Simulation summary

Sc6RuTe2 (P31m) by HISS (remark: doubtful: the cells may differ in a second way, such as a distortion that only some of them made, so their differences needn't come from the stated change) => density of states within about 0.4 eV of the Fermi level 0.639 states/eV per atom
TaNb4VN6 (R3), Fe on the vanadium site (Fe_{V}), 1 out of 4 by r2SCAN+rVV10 => substitution energy 2.20 eV
Ba3CaMg (Cmcm) by MACE-MPA-0 (machine-learned potential) => energy of formation 0.04 eV/atom
Cs3RbNa2As2(11-20) surface (P3m1), film 13.5 angstroms in thickness by PBEsol => ionization energy 2.53 eV
Sn3TeSe3 (P2_1/m) by r2SCAN => shortest distance between two atoms 2.735 Å
Hf9Re4O3 (P63/mmc) by r2SCAN => lattice constant a 8.406 Å, lattice constant c 8.485 Å
Ag4CuIn(110) surface (P4/mmm), film 4.2 angstroms in thickness by HSE06 (remark: doubtful: it includes the strain energy of another functional's geometry) => surface energy 0.82 J/m2
SrPb2SnO (P4/mmm) by SevenNet-l3i5 (machine-learned potential) => elastic Debye temperature 148.3 K
K2CdAsH (P2_1/m), neutral O in an interstitial position (O_{i}), pure-element reservoirs, 30-atom supercell by r2SCAN+D3(BJ) (remark: doubtful: it includes the strain energy of another functional's geometry) => defect formation energy -3.57 eV
V6PtIn (Pm-3), neutral vacant In site (Va_{In}), pure-element reservoirs, 32-atom supercell by HSE06 (remark: doubtful: it includes the strain energy of another functional's geometry) => defect formation energy 3.26 eV
Ti6AuAs2 (P31m), neutral Ti on the As site (TiAs), pure-element reservoirs, 27-atom supercell by r2SCAN => defect formation energy 3.90 eV
LaNiAgSi2 (P4/nmm) by PET-OMat-S (machine-learned potential) => elastic constant C44 74.66 GPa, Poisson's ratio (Hill average) 0.261, longitudinal speed of sound in a polycrystal 5.285 km/s, transverse speed of sound in a polycrystal 3.005 km/s, elastic Debye temperature 380.3 K
Ni4AlGe (Pmc2_1), In on the Al site (InAl), 1 out of 4 by OFR2 => density of states within about 0.4 eV of the Fermi level 0.556 states/eV per atom
SrRu2SiP (I4mm), neutral vacant Sr site (VSr), pure-element reservoirs, 25-atom supercell by MACE-MPA-0 (machine-learned potential) => defect formation energy 3.49 eV
rhombohedral potassium niobate, Se on the Nb site (SeNb), 1 out of 9 by PET-OMat-S (machine-learned potential) => substitution energy 7.49 eV
Ba6IrO2(010) surface (C2/m), film 6.5 angstroms in thickness by PBEsol => surface energy 0.41 J/m2
RuPS (P2_1/c), Se on the S site (SeS), 1 out of 12 by DSH+SOC => theoretical widest gap near the Fermi level 1.145 eV, theoretical gap between filled and empty levels 1.145 eV
Y2PtCu4Ga3 (P-4m2), neutral Pt-on-Ga antisite (5-fold site), 30-atom cell by HSE06 => density of states within about 0.4 eV of the Fermi level 0.411 states/eV per atom
Ti6NbBi (Amm2), neutral vacant Ti site (VTi) (site 2 of 4), supercell of 32 atoms by PBEsol => density of states within about 0.4 eV of the Fermi level 1.221 states/eV per atom
BaMnPtO6 (P312) by CHGNet 0.3.0 (machine-learned potential) => elastic constant C44 23.31 GPa, Poisson's ratio (Hill average) 0.349, longitudinal speed of sound in a polycrystal 4.127 km/s, transverse speed of sound in a polycrystal 1.990 km/s, elastic Debye temperature 268.4 K
CuTiO3 (P-1) by HSE06 => theoretical widest gap near the Fermi level 3.454 eV, theoretical gap between filled and empty levels 3.454 eV, largest spin moment on one atom 0.757 μB
HfNb2V3N6 (P3m1), neutral Hf on the Nb site (Hf_{Nb}) (site 2 of 2), pure-element reservoirs, 48-atom supercell by PBEsol => defect formation energy -0.59 eV
ordered Cs0.75Na0.25Pb (P2_1/m), Sn on the Pb site (SnPb) (5-fold site), 1 out of 16 by r2SCAN+rVV10 => substitution energy -0.02 eV
HfAgZn, (11-20) film, about 9 Å thick, with Mg for the outermost Ag by r2SCAN => density of states within about 0.2 eV of the Fermi level 0.629 states/eV per atom
ScMnF5 (C2/c) by LDA => largest spin moment on one atom 4.860 μB
Bi3Te4, sheet by MS1 => work function 4.39 eV
TaNi2Al5(100) surface (I4/mmm), film 5.9 angstroms in thickness by HSE06 => theoretical band gap 0.00 eV
Rb2OsF2Cl4 (C2/m), neutral F self-interstitial (F_{i}), pure-element reservoirs, 36-atom supercell by SevenNet-l3i5 (machine-learned potential) => defect formation energy -1.17 eV
Sc4PtIn3(110) surface (P4/mmm), film 11.4 angstroms in thickness by HSE06 => density of states within about 0.2 eV of the Fermi level 0.448 states/eV per atom
barium titanate (C222_1), Rb on the Ba site (RbBa) (site 2 of 2), 1 out of 6 by PBEsol+U => net spin moment of the cell 1 μB, largest spin moment on one atom 0.446 μB
LiGaSi2O6 (C2/c), Ge on the Si site (GeSi), 1 out of 8 by PBEsol+D3(BJ) (remark: doubtful: it includes the strain energy of another functional's geometry) => substitution energy 3.85 eV
Li2TaO3(010) surface (C2/m), film 4.4 angstroms in thickness by WC => electron affinity 2.78 eV